Computed values

Within r²SCAN+rVV10, w-AlN with 4.17% P on the anion sublattice (Al₄₈P₂N₄₆ cell relaxed to zero stress, spatially uniform P reversal passing through the layered hexagonal configuration) is found to have a transition-state cell volume normalised by the number of cation sites of 20.13 Å³, a ratio of lattice constants c/a at the transition state of 1.279 and a computed energy gap (at the transition state) of 3.44 eV.

Within DD-r²SCAN + one-dimensional multiphonon theory with HSE06 coupling, the nitrogen-vacancy pair (N_O–v_O) in baddeleyite-type HfO₂ (O sites: CN = 4 to Hf, d_avg = 2.20 Å, and CN = 4 to Hf, d_avg = 2.20 Å, M = 1 μB (q = 0), 0 μB (q = -1), metastable at q = 0) (remark: such values missed their lab check badly, and real capture can be far faster) is found to have an electron-capture cross section of the 0 charge state at 300 K, direct multiphonon process of 3.4e-18 cm².

COOH/Mo(110) with 2.3 acac nm⁻² preadsorbed (1.75 nm² cell, acac: acetylacetonate) was studied in rev-vdW-DF2 (remark: the layer has a lower arrangement that the search missed), where its total net Bader charge summed over the adsorbate atoms equals -0.86 e, its change in surface work function after adsorption equals -0.14 eV and its largest harmonic frequency of the adsorbed species equals 3481 cm-1.

Within PBEsol ΔSCF on r²SCAN+rVV10 geometries, a Cl atom (bonded to Ti, and to Ti of the surface; accepting an H bond from O; one of 2 alike) of intact adsorbed TiCl4 on hydroxylated anatase TiO2(001), with 4.7 terminal OH per nm² (coverage 0.78 per nm²) (remark: not checked against measurements; the real surface's full reconstruction is left out; a bond of the surface opens) is found to have a Cl 2p3/2 core-level shift (CLS) from the line of Cl bound to Ti in gas-phase TiCl₄ of -1.45 eV.